## Ge1 Pb3 Si3 Sn1 in Cm
WC results
remark: doubtful: it includes the strain energy of another functional's geometry
ΔH_mix relative to SnGeSi₆ (P4̄2m) and SnGePb₆ (P4̄2m): 148.1 meV/atom